Simulation summary

| Crystal | Symmetry | System | Functional | Largest long-lived d-shell local moment in the paramagnetic state [Bohr magnetons] | Maximum equal-time d-shell moment [Bohr magnetons] |
|---|---|---|---|---|---|
| YRhInGa4 | P4/mmm | point defect Sn(Ga), site fraction 1/16 | PBEsol+DMFT | 0.043 | 1.165 |